Simulation summary

According to r²SCAN, cleavage through a sheet of Cd on Ru sites in the (0001) plane of Ru (P63/mmc) (3.95 Cd per nm² or 1 per 4 primitive cells of the plane, neutral cell, cut between atomic planes 2.13 Å apart) (remark: not checked against measurements; r2SCAN probably overstates the clean faces' magnetism) has a rigid ΔW_sep per Cd atom (doped minus pure crystal) of -1.80 eV, an ideal cleavage strength (rigid separation) of 32.4 GPa and a relative shift of the maximum traction from the pure-crystal value of -18.3 %.